First-principles data

Formula; Space group; System; Functional; Remark; Substitution energy E_sub [eV]
Tl₃BO₃; P6₃/m, #176; Ga-for-B substitution, substituted fraction x = 1/4; HSE06 hybrid DFT; doubtful: it includes the strain energy of another functional's geometry; 2.72